Computed values

When Ti4Co7Ni in P2/m is calculated with PBEsol+SOC (remark: doubtful: it includes the strain energy of another functional's geometry), the mixing enthalpy with respect to Fd-3m TiCo2 and Fd-3m TiNi2 is 4.750 meV per atom.